Calculated properties

1. hexagonal SiC (P6_3mc, no. 186), Si-site In at the C core of the vacancy-type Frank partial dislocation, 4H polytype, b = 1/4[0001], ξ along ⟨11-20⟩, faulted (0001) plane, lowest-energy core among those searched, 12.3 Å line length per defect: r2SCAN (remark: this method missed its lab check in Si) defect–dislocation binding energy at EF = EV + 0.57 eV, positive for attraction 2.77 eV, defect–dislocation binding energy at EF = EV + 1.74 eV, positive for attraction 1.78 eV
2. thermal atomic layer deposition of CoSi2 from Co2(CO)8, followed by SiHCl3 and then H2, on the Si-terminated CoSi2(111) surface, doses: 10 Pa for 2 s then 100 Pa for 10 s then 100 Pa for 10 s, with 5 s purges: a mean-field microkinetic model on optB88-vdW//rev-vdW-DF2 (worse than guessing on published processes) (remark: this model missed its lab check; growth from the precursor alone may be false; the model has no sink for the precursor's carbon, so any that stays limits growth; no growth of CoSi2; that may be false, as this functional puts deposition too far uphill) net growth per cycle (GPC) of Co at 200 °C 0.012 atoms/nm², net growth per cycle (GPC) of Si at 200 °C 0.025 atoms/nm²
3. rutile SnO2 (P4_2/mnm, no. 136), indium–indium defect pair (In_Sn–In_Sn), global-minimum configuration found for each charge state: DD-r2SCAN (remark: not checked against measurements) relaxation volume in charge state 0 10.4 Å^3
4. cubic Ni (Fm-3m, no. 225), freestanding NW (wire axis ∥ [100], D = 1 nm), 26 atoms/cell, 300 K, I ∥ wire axis: RPBE on rescaled PBEsol geometries (remark: not checked against measurements; a lower magnetic state may have been missed) conductance in the ballistic limit 12.0 G₀, ballistic conductance normalised to cross-sectional area 1.13 ×10¹⁵ S/m², bulk-normalized ballistic conductance per area 0.641, fraction of bulk conductivity at the same constant scattering time 0.676, percentage of ballistic conductance carried by majority-spin electrons 49 %
5. F/InAs(110) (single adatom, bare surface): transition-state theory on rev-vdW-DF2 (remark: the same calculation in r2SCAN+rVV10 missed its lab check on barriers; the prefactor is assumed, and may be tenfold off) jump rate per path along the easiest diffusion direction at 25 °C 1.3e+09 s⁻¹, jump rate per path along the easiest diffusion direction at 100 °C 9.1e+09 s⁻¹, jump rate per path along the easiest diffusion direction at 250 °C 8.9e+10 s⁻¹, jump rate per path along the easiest diffusion direction at 400 °C 3.3e+11 s⁻¹
6. Si(100)(2×1)-F, one F atop each dimer atom, etch step (*Si)2(*SiF)GeF + HF(g) → (*Si)2GeF2 + *SiHF (HF breaking the Ge-Si dimer bond; Ge in place of the reacting Si atom), cell area 1.18 nm²: transition-state theory on rev-vdW-DF2//r2SCAN+rVV10 (remark: r2SCAN+rVV10 missed its lab check on barriers) log10 of the rate coefficient in s⁻¹ for crossing the activation barrier from the adsorbed state, 25 °C -12.7, log10 of the rate coefficient in s⁻¹ for crossing the activation barrier from the adsorbed state, 250 °C -1.7, log10 of the rate coefficient in s⁻¹ for crossing the activation barrier from the adsorbed state, 600 °C 4.2
7. tetragonal (P42/nmc) ZrO2 with Sn on 6.25% of the cation sites, clamped to the polar phase's (111) plane at +2% biaxial strain, in its own lowest orientation, one quasi-random Zr30Sn2O64 cell: r2SCAN+rVV10 (remark: this method missed its lab check; the tetragonal cell is distorted, and is tetragonal only on average) relative energy with respect to the ferroelectric Pca2_1 film 12.0 meV per formula unit
8. gas-phase reaction Pt(CH3)2(cod) + BCl3 → Pt(CH3)Cl(cod) + BCl2CH3, cod: 1,5-cyclooctadiene: ωB97M-V//ωB97X-D3(BJ) (remark: not checked against measurements; a far lower saddle may exist) activation enthalpy at 298 K relative to the separated reactants on the singlet surface 13.6 kJ mol⁻¹
9. Co(CH2CHCH2)(CO)3 adsorbed on Co/Si-terminated CoSi(100) precovered with 5.1 CH3 per nm², 1.56 nm² cell: rev-vdW-DF2 q_ads (Bader) -0.87 e, ΔΦ (after minus before adsorption) 0.41 eV, upper end of the adsorbate's harmonic vibrational spectrum 3128 cm^-1
10. a free-standing (101) film of 8 cation layers cut from polar orthorhombic (Pca21) Hf0.5Zr0.5O2, polar axis c, Hf and Zr in alternate planes, at -3% biaxial strain, bare: r2SCAN+rVV10 (remark: not checked against measurements; it may have no barrier to the lower form; only metastable) mean Bader charge of the cations in cation layer 7 from the face the polarization points toward 2.64 e, mean Bader charge of the cations in cation layer 8 from the face the polarization points toward 2.59 e
11. unpassivated AlN(10-10) surface, etch step NF3(g) → 3 F (each on 1 Al) + N (on 1 Al and 1 N), with the surface's Al-N formed, and Al-N, Al-N and Al-N parted (NF3 breaking its N-F bond), in-plane cell area of 0.93 nm²: rev-vdW-DF2//r2SCAN+rVV10 (remark: not checked against measurements; crowded by its periodic images) adsorption energy ΔE_ads of the unreacted species (more negative = more strongly bound) -0.41 eV, ΔE (separated reactants → product) -10.02 eV
12. AlH(CH3)2* on Al/Cu-terminated θ-CuAl2(101): rev-vdW-DF2 d_min(Al–Cu), adsorbate Al to surface Cu 2.51 Å, shortest bond between an Al atom of the adsorbate and an Al atom of the surface 2.75 Å, d_min(H–Al), adsorbate H to surface Al 1.70 Å, d_max(Al-C) within the adsorbate 1.98 Å, intra-adsorbate Al–H bond length 1.88 Å
13. Ag atom inserted into amorphous AlN, q = 0, average of the lowest-energy sites of the cells: r2SCAN+rVV10 on r2SCAN geometries (remark: not checked against measurements; a learned potential made the glass; the glass settled further in some cells; charge or spin leaves the guest in some cells) solution energy referenced to bulk Ag 2.32 eV, solution energy with a gas-phase Ag atom as reference -0.85 eV
14. O penetration into stepped Ir(211), weakest-bound O_ads of 11 per cell (15.1 atoms nm⁻²), starting in the first 2.15 Å below the surface and ending 2.15–4.3 Å below it, both at minimum-energy sites, coadsorbates staying on the surface: RPBE + harmonic transition-state theory on rescaled rev-vdW-DF2 geometries and vibrations (remark: not checked against measurements) rate constant at 200 °C expressed as log₁₀(k/s⁻¹) -25.6, rate constant at 300 °C expressed as log₁₀(k/s⁻¹) -18.8, rate constant at 400 °C expressed as log₁₀(k/s⁻¹) -14.0
15. monoclinic ZrO2 (P21/c), Cl on O's site next to N on O's site, charge +3, spin 1/2, on the O site with 3 Zr at a mean 2.09 Å and the O site with 3 Zr at a mean 2.09 Å, about C1 symmetry, nucleus: Cl with 4 Zr at 2.45 to 2.97 Å and 3 O at 2.62 to 2.80 Å, part of the defect, 2.99 Å from the atom with the most spin: HSE06 CQ(³⁵Cl) 14.6 MHz, asymmetry of the EFG tensor 0.73, net spin within the atom's Voronoi cell 0.006 electrons, s-orbital spin population in the atom's PAW sphere 0.001 electrons, net p-electron spin within the atom's projector augmented-wave sphere 0.004 electrons
16. H-terminated Ge(110) (one H per top Ge atom) with 1.5 H per nm² additionally adsorbed, cell area 1.36 nm²: r2SCAN+rVV10 (remark: a rebuilt layer, which a real surface needn't reach; this method missed its lab check on level shifts) vacuum potential energy step change from the unmodified surface, relative to the deep-slab potential 0.04 eV
17. indium-doped diamond (Fd-3m, 3.12% of C sites substituted, 5.5×10²¹ cm⁻³), neutral dopants in a periodic supercell, lattice constants fixed at the undoped r2SCAN values, -43m site symmetry: r2SCAN (remark: not checked against measurements) average In nearest-neighbor distance 1.898 Å, In displacement from the substitutional site 0.00 Å, mean bond distance between the atom to be replaced and its first neighbours in the perfect host crystal 1.541 Å
18. a shorted capacitor of polar (Pca21) Hf0.5Zr0.5O2 (001) between W(110) electrodes, 8 cation planes thick, ordered alloy, bcc W strained to fit the film, abrupt single-domain model, polarization counted from cubic fluorite, with Ti in place of all the outermost cations at its top interface, polarized away from the top interface: r2SCAN+rVV10 (remark: not checked against measurements) out-of-plane internal field E_int in the film (positive if parallel to the polarization) 1.5 MV/cm
19. bare (110) facet of GaP, etch step (*P)2(*PF)GaF → the surface without it + GaF(g) (GaF leaving; once the site has reacted with 1 F2), cell area 1.25 nm²: r2SCAN+rVV10 (remark: not checked against measurements) ΔEr for forming the separated products 3.13 eV, product desorption energy 1.18 eV
20. anion-substituted WZ AlN ([P] = 2.08% of anions), zero stress, Al48PN47 supercell, homogeneous polarization switching via the layered hexagonal phase: PBEsol (remark: not checked against measurements) polarization reversal barrier 211.7 meV per formula unit, ΔE(reversed − initial), same dopant site occupancy 0.0 meV per formula unit, ½ΔP on switching, c-axis component 132.4 μC cm⁻²
21. a-In-Ga-O (cation ratio In:Ga = 3:1), In atom (bonded to 6 O; 2.72 Å from the defect) at an O vacancy (charge +2; the missing O was bonded to 3 In and 1 Ga; nearest metals In at 2.1 Å, Ga at 2.4 Å, In at 2.5 Å, In at 2.7 Å and Ga at 3.3 Å): LAK on r2SCAN geometries (remark: such values missed their lab check, which had only other elements; a learned potential made the glass) QCC C_Q for In-115 -160 MHz
22. cubic RhAl (Pm-3m, no. 221), Mn dissolved, rich limits from the elemental reference phases or the onset of spontaneous vacancy formation, neglecting secondary compound phases: RPBE on r2SCAN geometries (remark: the same calculation in r2SCAN missed its lab check) Q (V_Al mechanism, equilibrium, Rh-rich, from the most stable site) 2.46 eV, Q (V_Al mechanism, equilibrium, Al-rich, from the most stable site) 5.15 eV
23. β-Si3N4(0001) with 6.0 × 10¹⁴ NH2/cm² and 6.0 × 10¹⁴ NH/cm², etch step (*N)SiF3 + FNO(g) → *N(NO) + SiF4(g) (FNO breaking the last Si-N back bond; once the site has reacted with 2 HF), in-plane cell area of 1.50 nm²: transition-state theory on RPBE//r2SCAN+rVV10 (remark: r2SCAN+rVV10 missed its lab check on barriers; a lower path may exist) log₁₀[r(1 Torr, 25 °C)/s⁻¹] for reaction from the gas phase (r per free site) -15.1, log₁₀[r(1 Torr, 250 °C)/s⁻¹] for reaction from the gas phase (r per free site) -8.4, log₁₀[r(1 Torr, 600 °C)/s⁻¹] for reaction from the gas phase (r per free site) -4.6
24. bilayer of PtSSe (Se-Pt-S from the bottom) on PtSSe (S-Pt-Se from the bottom) sliding from AbC AcB to AbC BaC stacking, site order: bottom to top, uppercase = anion: r2SCAN+rVV10 (remark: not checked against measurements) a (constrained to the monolayer lattice constant aML) 3.607 Å, unsigned potential step across a free-standing PtSSe layer on this lattice 0.737 V, change in electrostatic potential difference across the slab (vacuum above minus vacuum below) -150.6 mV, 2D ferroelectric polarization (half the magnitude of the out-of-plane dipole change per area on switching) 0.667 pC/m, interlayer adhesion energy 19.08 meV/Å², E_barrier for interlayer sliding 20.40 meV per unit cell
25. one Hf atom on suspended single-layer 1T-TiS2 with a closest-spaced pair of V_S, one per face, at the highest point of the minimum-energy path through the sheet: r2SCAN+rVV10 atom-to-midplane distance of the sheet 1.78 Å, net atomic charge of Hf from Bader analysis 1.66 e, shortest hafnium–sulfur distance 2.32 Å, shortest hafnium–titanium distance 2.70 Å, ΔE_def(sheet) 1.38 eV
26. GaAl7N8 (Cm), interstitial Ar, an ordered alloy: r2SCAN (remark: the guest may have taken a host atom's site) dNN(Ar–Al) at q = +3 2.42 Å
27. gaseous Ti(SiCl3)Cl3, name: trichloro(trichlorosilyl)titanium: binary-encounter-Bethe (BEB) theory on G0W0 levels//ωB97X-D3(BJ) (remark: not checked against measurements) total ionisation cross section σ_ion for 12 eV electrons 0.226 Å², total ionisation cross section σ_ion for 15 eV electrons 3.25 Å², total ionisation cross section σ_ion for 20 eV electrons 9.88 Å², total ionisation cross section σ_ion for 30 eV electrons 18.4 Å², total ionisation cross section σ_ion for 50 eV electrons 25.0 Å², total ionisation cross section σ_ion for 70 eV electrons 26.1 Å²
28. a Ga dangling bond (backed by three As) with added Cl near the interface of Al2O3 on In0.5Ga0.5As(110), 1.1 Å into the In0.5Ga0.5As from interface 1, the upper (110) face of In0.5Ga0.5As against Al2O3: HISS (remark: one site in one model; the site was built around H, so may be tight; a lower structure may be missing; the passivant also bonds to other atoms; not checked against measurements) energy gain on capture of a free Cl atom (positive if bound) without change of the charge state 0 3.76 eV, binding energy (BE) relative to gas-phase atomic Cl (EF − E_VBM = 0 in In0.5Ga0.5As, positive means bound) 2.58 eV, binding energy relative to an isolated Cl atom with the Fermi level at midgap of In0.5Ga0.5As (positive = bound) 3.00 eV, Cl binding energy relative to the gas-phase atom (positive when bound, electron chemical potential at the In0.5Ga0.5As CBM) 3.42 eV
29. CH3OH* dissociation to CH3O* + H* on (CH3)3CN/Mo(321) with 3.0 (CH3)3CN species/nm², A = 1.67 nm²: harmonic transition-state theory on rev-vdW-DF2 (remark: this method missed its lab check on clean surfaces' barriers; the layer has a lower arrangement that the search missed; the search may have missed a lower arrangement of the layer; any barrier to entering the layer is left out) common logarithm of the reaction probability per surface collision from the gas phase at 300 °C, layer blocking not included 0.0
30. a-Ga-Zn-O (cation ratio Ga:Zn = 5:1), O atom (neighbours Ga at 1.78 Å (which has 4 O), Ga at 1.83 Å (6 O); 3.28 Å from the defect) at an O vacancy holding one H (charge +1; as H on metal; the missing O was bonded to 3 Ga; nearest metals Ga at 1.6 Å, Ga at 1.9 Å, Ga at 3.0 Å, Ga at 3.2 Å and Ga at 3.6 Å): LAK ΔSCF on r2SCAN geometries (remark: not checked against measurements; a learned potential made the glass; includes a lasting rearrangement of the glass; without the cell's charged background, about 0.2 eV higher per unit of positive charge) oxygen 1s core-level binding energy minus its mean value in the film without defects -1.25 eV
31. F at an interstitial site in amorphous In-Ga-Zn oxide (In:Ga:Zn = 1:1:2 at. ratio), site where it relaxes to a fluoride ion in the -1 charge state, F coordinated to Ga (1.91 Å) and In (2.22 Å), Fermi level at the CBM, relative to ½F2: HSE06 (remark: a learned potential made the glass; not checked against measurements; one site in one model; includes a lasting rearrangement of the glass) formation energy in charge state -1 -3.23 eV
32. Ir atom inserted into amorphous Y2O3, q = 0, mean over supercells: PBEsol on r2SCAN geometries (remark: not checked against measurements; a learned potential made the glass) energy barrier to migrate 10 Å from the most stable site 2.89 eV